Calculated properties

When a chlorine substitutional on selenium (site 7 of 7) in Pt₅SSe₇Te₂ (Cm) (7.14% Cl) is calculated with optB88-vdW, the density of states within about 0.4 eV of the Fermi level is 0.303 states/eV per atom.
We ran DFT (LDA) on gray antimony (Sb) (remark: doubtful) and found that its density of states within about 0.4 eV of the Fermi level is 0.204 states/eV per atom.
We ran DFT (LDA) on the (11-20) hexagonal FeSe surface (7.7 Å film) and found that its density of states within about 0.4 eV of the Fermi level is 1.794 states/eV per atom, its spin polarisation near the Fermi level is -27.60 % and its largest spin moment on one atom is 2.506 μB.
When Ge5Si4C3 (Cm) is calculated with DFT-PBE, the density of states within about 0.4 eV of the Fermi level is 0.103 states/eV per atom.